Simulation summary

Formula	Space group	Case	Theory	Remark	Result
HfSiO4 in non-crystalline form	-	reaction Si-O + H2S → Si-SH + H-O of one molecule with one Si-O bond, scissile Si–O bond of 1.61 Å, picked for low TS and product energy, attacked Si bound to 4 O, leaving O bound to 1 Si and 1 Hf at an angle of 137° to the bond	PBE0-D3(BJ) on r2SCAN+rVV10 geometries	barely checked against measurements; a learned potential made the glass; other bonds change too; probably about 0.2 eV too low, to judge by coupled cluster on molecules; the search is unsure in glasses with a metal; the highest of 2 saddles; includes the molecule's move from another atom, where it may react more easily; the attacked bond doesn't fully break; a higher saddle may lie on the way	ETS − E(lowest state of the molecule beside the bond) 0.60 eV
wurtzite AlN	P63mc	Ni on Al's site, charge +1, spin 1, about C3v symmetry, nucleus: N with 1 Ni at 1.93 Å and 3 Al at 1.94 Å, 1.93 Å from the atom with the most spin	hybrid DFT (HSE06)	may be spin-contaminated	¹⁴N principal hyperfine coupling constant (smallest in magnitude) 10.2 MHz; intermediate-magnitude principal value of the ¹⁴N hyperfine tensor 10.2 MHz; largest-magnitude principal component of the nitrogen-14 hyperfine interaction -11.2 MHz; core polarisation term of the ¹⁴N isotropic HFCC 6.14 MHz
one Pb atom on free-standing monolayer 1H-MoTe2 with one Te vacancy in the upper face	-	where it lands from above	r2SCAN+rVV10	this method missed its lab check	out-of-plane position relative to the sheet center plane 2.34 Å
a-SiO2 at a surface coverage of 4.1 OH/nm²	-	reaction O-H* + O-Y(MeCp)2* → (O)2Y(MeCp)* + MeCpH (later ligand exchange; following O-H* + Y(MeCp)3 → O-Y(MeCp)2* + MeCpH; the grafted Y is bonded to one O and one OH of the surface), A_cell = 1.45 nm²	rev-vdW-DF2//r2SCAN+rVV10	r2SCAN+rVV10 missed its lab check on barriers; one patch of a glass that a learned potential made	activation barrier from the start of the path 0.66 eV; reverse barrier from the adsorbed products 0.67 eV
TS of the protolysis Ti(OH)2Cl2(g) + H2O(g) → Ti(OH)3Cl(g) + HCl(g)	-	singlet reaction channel	ωB97X-D3(BJ)	-	abs(ν_imag) 691 cm-1; net Hirshfeld charge on the first reactant moiety -0.07 e
gas-phase protolysis Ti(CH3CH(CH3)O)4 + N2H4 → Ti(CH3CH(CH3)O)3(NH2NH) + CH3CH(CH3)OH	-	-	ωB97M-V//ωB97X-D3(BJ)	this method missed its lab check on activation energies; the saddle lies below the separated products	singlet TS enthalpy relative to isolated reactants (T = 298 K) 29.9 kJ mol⁻¹
amorphous oxide with a metal composition of In:Ga:Zn = 3:1:2	-	O atom (bonded to 1 Ga and 3 Zn; 3.60 Å from the defect) at an O vacancy with one H 2.8 Å away (charge -1; as H on metal; the missing O was bonded to 2 In, 1 Ga and 1 Zn; the metals nearest to the vacant site are In at 1.5 Å, In at 2.1 Å, Zn at 2.2 Å, Ga at 2.2 Å and Ga at 3.4 Å)	DFT (r2SCAN)	such values missed their lab check; a learned potential made the glass; metals trap two of the electrons, and in HSE06 such forms are almost never as stable as charge +1	C_Q(¹⁷O) -3.06 MHz; ηQ 0.44
4H-carborundum	-	gallium-for-silicon substitution adjacent to a vacant silicon site (Ga_{Si}–Va_{Si}), hk configuration on Si sites, total magnetic moment 3 μ_B for q = -2 and 2 μ_B for q = -3	hybrid DFT (HSE06)	the spin is unsure; the pair isn't bound at some charges; such energies were too low in their lab check	vertical luminescence energy for conduction-band electron capture, initial defect charge -2 0.16 eV; vertical photoionization energy for electron emission from charge state -3 0.82 eV; Eem^vert (h⁺ capture, initial q = -3) 2.32 eV; vertical excitation energy from the VBM to the defect level, initial charge state -2 2.98 eV
reaction N2H4* → 2 NH2* on Ru(0001) precovered with 2.0 tmm per nm²	-	1.02 nm² cell, tmm: trimethylenemethane	harmonic transition-state theory on optB88-vdW//rev-vdW-DF2	the same calculation in rev-vdW-DF2 missed its lab check on clean surfaces' barriers	decadic logarithm of the forward rate coefficient in s⁻¹ at 200 °C 11.2; decadic logarithm of the forward rate coefficient in s⁻¹ at 300 °C 11.5; decadic logarithm of the forward rate coefficient in s⁻¹ at 400 °C 11.8; log10 of the reverse rate constant in s⁻¹ at 300 °C, per site at unit coverages -5.8
(110)-oriented ZnF2 surface	-	ligand transfer F* + Hacac → acac* + HF, which hands acac to a top Zn atom (originally bonded to 5 F), 1.65 nm² slab cell	HSE06-D3(BJ)//r2SCAN+rVV10	not checked against measurements	adsorption energy of the reactant in the initial state, negative when bound -1.57 eV; energy of the adsorbed products relative to the separated reactants, before desorption -0.64 eV; reaction energy from the separated reactants to the separated products, in the surface's lowest form found -0.43 eV
baddeleyite-type hafnium(IV) oxide	-	titanium-for-hafnium substitution adjacent to an yttrium-for-hafnium substitution (Ti_{Hf}–Y_{Hf}), charge 0, spin 1/2, about C1 symmetry, nucleus: Y with 7 O at 2.15 to 2.46 Å, part of the defect, 4.54 Å from the atom with the most spin	DD-PBE0 on HSE06 geometries	a lower, rearranged state exists	N↑ − N↓ in the atom's Voronoi cell 0.006 electrons
[TeO2(C2H3O2)(OH)3]²⁻(aq)	-	octahedral, singlet, ligand bound by 1 carboxyl O; ligand, in any protonation state: acetate	ωB97M-V/SMD//B3LYP-D4 with 12 explicit outer waters	-	net intrinsic atomic orbital charge of the outer-sphere water molecules -0.60 e
reaction TiBr4* → TiBr3* + Br* on Al-terminated γ-TiAl(110) precovered with 17.5 Al per nm²	-	slab cell with a surface area of 1.37 nm²	harmonic transition-state theory on RPBE//rev-vdW-DF2	may be too fast, as any rise to the separated fragments isn't counted	decadic logarithm of the forward rate coefficient in s⁻¹ at 200 °C 11.4; decadic logarithm of the forward rate coefficient in s⁻¹ at 300 °C 11.7; decadic logarithm of the forward rate coefficient in s⁻¹ at 400 °C 11.9; log10 of the reactive uptake coefficient per gas-surface collision at T = 300 °C -2.7
the reaction Ir(CH2CHCH2)(CO)3* → Ir(CH2CHCH2)(CO)2* + CO* on Ir(111) precovered with 7.4 O per nm²	-	1.61 nm² cell	rev-vdW-DF2	this method missed its lab check on clean surfaces' barriers; the clean surface's value is doubtful	transition-state destabilization relative to the clean surface, both energies referenced to the gas (positive = less stable) 1.33 eV
α-Al2O3	R-3c	C on Al's site next to Ca on Al's site, charge +1, spin 1/2, about C1 symmetry, nucleus: O with 4 Al at 1.87 to 2.04 Å, 2.74 Å from the atom with the most spin	PBEsol on HSE06 geometries	a lower, rearranged state exists	Fermi contact hyperfine coupling a_iso of ¹⁷O -4.71 MHz; anisotropic ¹⁷O hyperfine coupling constant b (A∥ = a + 2b) -7.57 MHz; ¹⁷O quadrupolar coupling constant CQ 1.35 MHz; N↑ − N↓ in the atom's Voronoi cell 0.045 electrons
NH2/NH-terminated β-Si3N4(0001) with 6.0 NH2 nm⁻² and 6.0 NH nm⁻²	-	C atom (in a molecule with no bond to the surface; bonded to 3 H and C) of intact adsorbed BuOH, coverage = 0.67/nm2	PBEsol ΔSCF on r2SCAN+rVV10 geometries	its lab check passed, but had no case like this	C 1s core-level binding energy (CLBE, from the surface's pre-adsorption vacuum level, aligned to one measured peak) 289.17 eV
SiI on Si-terminated NbSi2(10-12) with 15.6 preadsorbed Si atoms per nm²	-	slab cell with a surface area of 1.53 nm²	rev-vdW-DF2	the surface itself rearranges; an adsorbed state may be short-lived; the layer has a lower arrangement that the search missed; the layer is metastable	net Bader charge of the adsorbate -0.04 e; work function shift upon adsorption 0.16 eV; upper end of the adsorbate's harmonic vibrational spectrum 346 cm-1
aqueous cleavage of the Si-O bond of Si(OH)3-OAs(OH)2 (a cluster model of arsenic-doped oxide) by H3PO4 with H3O⁺	-	with 3 extra water molecules treated explicitly, 1 mol L⁻¹ preassembled etchant, via an associative pathway	B3LYP-D4/C-PCM	this method missed its lab check	Gibbs energy change at 25 °C on going from the structure at the foot of the ωB97M-V barrier to the one at its top 40.1 kJ mol⁻¹
molybdenum hemicarbide	Pbcn, no. 60	oxygen interstitial (O_{i}), p(H2O) = p(H2) = 1 bar, assuming no compound formation	RPBE on rescaled r2SCAN geometries	not checked against measurements; the lowest interstitial has a host atom off its site, which may take a high barrier to reach; in the undisturbed crystal it would dissolve less, bind to vacancies more strongly and perhaps move faster	common logarithm of the equilibrium O-to-host atom ratio in solid solution at 100 °C -34.3; common logarithm of the equilibrium O-to-host atom ratio in solid solution at 400 °C -20.1; common logarithm of the equilibrium O-to-host atom ratio in solid solution at 800 °C -13.4
conversion of adsorbed RuHF4 and adsorbed hydrogen into adsorbed RuF4 and adsorbed H2 on Al/Ru-terminated RuAl(110)	-	-	optB88-vdW//rev-vdW-DF2	the same calculation in rev-vdW-DF2 missed its lab check; only an estimate, as no saddle converged	ETS − EIS, with the reactants adsorbed separately as the initial state 1.28 eV
amorphous In-Ga mixed oxide with a molar In-to-Ga ratio of 2:1	-	Ga atom (bonded to 5 O; 3.93 Å from the defect) at an O vacancy (charge 0; the missing O was bonded to 4 In; nearest metals In at 1.8 Å, In at 2.1 Å, In at 2.3 Å, In at 2.7 Å and Ga at 3.7 Å)	DFT (r2SCAN)	not checked against measurements; a learned potential made the glass; with the core hole its sign may differ	initial-state ΔBE(Ga 1s) vs. the Ga mean in the defect-free film 0.19 eV; initial-state gallium 1s core-electron binding energy minus that of the same atom without the defect 0.09 eV
hafnium zirconate	Pc, no. 7	sulfur-for-oxygen substitution (S_{O}), on the O sublattice with 2 Hf and 1 Zr neighbours, average bond length 2.11 Å, total magnetization 1 μB for q = +3 and 0 μB for q = +2, in a metastable structure at q = +3	DD-r2SCAN + one-dimensional multiphonon theory with HSE06 coupling	one charge is never the lowest (negative U); the host also self-traps holes; such values missed their lab check badly, and real capture can be far faster	hole trapping cross-section at 300 K, direct multiphonon mechanism, trap charge +2 before capture 2.3e-18 cm²
cobalt disilicide	Fm-3m, no. 225	vacancy-mediated migration of iridium, Ir substituting for Si together with an Si vacancy as the initial state, whose lowest-energy solute-vacancy complex places Ir on an Co site	PBEsol on r2SCAN geometries	the same calculation in r2SCAN missed its lab check; an upper bound; a lower path may be missing	diffusion activation energy at constant vacancy concentration 1.66 eV
first intermediate in the aqueous cleavage of the B-O bond of B(OH)F-OSi(OH)3 (a cluster model of borosilicate glass) by water (helped by NH3)	-	3 further explicit waters, etchant at 1 mol/L, associative path; at this point: adduct	B3LYP-D4/C-PCM	-	B–O distance to the leaving group 1.435 Å
clean monoclinic ZrO2(-111) slab	-	Cl atom (bonded to Si, and to Zr of the surface; one of 2 alike) of intact adsorbed SiCl4, coverage = 0.75/nm2	r2SCAN ΔSCF on r2SCAN+rVV10 geometries	its lab check passed, but had no case like this; at best metastable, as a reacted form is lower	Cl 2p3/2 core-level binding energy (CLBE, from the surface's pre-adsorption vacuum level, aligned to one measured peak) 204.28 eV
rutile germanium(IV) oxide	-	osmium-for-germanium substitution (Os_{Ge}), charge +1, spin 3/2, about D2h symmetry	hybrid DFT (HSE06)	the ground state is unsure	total spin population on the Ge atoms 0.06 electrons; total spin population on the O atoms 0.88 electrons; total spin population on the Os atoms 2.06 electrons
amorphous oxide with a metal composition of In:Ga:Zn = 5:1:6	-	Ga atom (neighbours O at 1.83, 1.85, 1.86 and 1.90 Å; nearest metal Zn at 2.72 Å), non-defective cell, melt-quench realization 5	LAK ΔSCF on r2SCAN geometries	not checked against measurements; a learned potential made the glass	Ga 2p core-level binding energy shift relative to the Ga average in the defect-free film 0.40 eV
amorphous oxide with a metal composition of In:Ga:Zn = 2:1:3	-	Zn atom (bonded to 4 O; 3.06 Å from the defect) at an O vacancy holding two H (charge 0; as two H on metals; the missing O was bonded to 1 Ga and 3 Zn; nearest metals Zn at 1.9 Å, Zn at 2.0 Å, Zn at 2.5 Å, Ga at 3.2 Å and Zn at 3.3 Å)	DFT (r2SCAN)	not checked against measurements; a learned potential made the glass; with the core hole its sign may differ	initial-state ΔBE(Zn 1s) vs. the Zn mean in the defect-free film -0.15 eV; initial-state zinc 1s core-electron binding energy minus that of the same atom without the defect 0.09 eV
polar orthorhombic (Pca21) Hf0.5Zr0.5O2 with Ti on 12.5% of the cation sites	-	(001) film at -2% biaxial strain, one quasi-random Hf14Zr14Ti4O64 cell, uniform polarization reversal with oxygen crossing the cation planes, through Pbcm	DFT (LDA)	the same calculation in r2SCAN+rVV10 missed its lab check; real films switch at far lower fields	Ec,int from the path's maximum slope, forward direction 15.0 MV/cm; intrinsic switching field from the maximum slope of the energy path, backward 14.9 MV/cm
Si dangling bond bonded to two Si atoms and one Ge atom near the SiO2/strained Si0.75Ge0.25(110) interface, Si0.75Ge0.25 at the in-plane lattice constant of Si	-	0.8 Å into the Si0.75Ge0.25 from interface 2, total charge +1, reaction: Si-H + H in a bond of the channel → bare Si + H2	HISS	one path at one site in one model; an end point may not be fully relaxed; more than one step, with one saddle converged; the path dips below its end; the same calculation in HSE06 missed its lab check	activation energy for the reverse reaction, Ea,r 0.50 eV
gaseous WCl5(OMe2)	-	name: pentachloro(dimethyl ether)tungsten	G0W0@ωB97X-D3(BJ)//ωB97X-D3(BJ)	not checked against measurements	ionisation energy of occupied level 19, counted from the highest, degenerate levels grouped 17.8 eV; ionisation energy of occupied level 20, counted from the highest, degenerate levels grouped 18.2 eV; ionisation energy of occupied level 21, counted from the highest, degenerate levels grouped 22.8 eV; ionisation energy of occupied level 22, counted from the highest, degenerate levels grouped 24.4 eV; ionisation energy of occupied level 23, counted from the highest, degenerate levels grouped 24.6 eV; ionisation energy of occupied level 24, counted from the highest, degenerate levels grouped 24.8 eV
amorphous In-Ga-Zn oxide (In:Ga:Zn = 2:3:1)	-	Ga atom (with a share of the trapped electrons; neighbours O at 1.85, 1.85 and 1.94 Å; nearest metal In at 2.70 Å; 1.68 Å from the defect) at an O vacancy with one H 2.5 Å away (charge -1; as H on metal; the missing O was bonded to 2 In, 1 Ga and 1 Zn; the metals nearest to the vacant site are In at 1.6 Å, Ga at 1.7 Å, Zn at 2.3 Å, In at 2.6 Å and In at 3.5 Å)	HSE06 on r2SCAN geometries	such values missed their lab check; a learned potential made the glass; metals trap two of the electrons, and in HSE06 such forms are almost never as stable as charge +1	⁷¹Ga C_Q 13.3 MHz; ηQ 0.11